Computed values

Calculations on Sn5S9Se (space group No. 156) with r2SCAN+D3(BJ) yield a calculated largest energy gap near the Fermi level of 1.124 eV and a calculated E_LUMO − E_HOMO of 1.124 eV.